Calculations on the reaction Mo(CH2CHCH2)Cp(CO)2* → Mo(CH2CHCH)Cp(CO)2* + H* on Mo(110) precovered with 1.7 (Cp) per nm² (surface cell area 1.75 nm²) with RPBE//rev-vdW-DF2 (remark: an adsorbed state may be short-lived; no saddle, as the path falls straight to the products) yield a barrier along the proposed path, relative to the adsorbed reactant of 0.00 eV.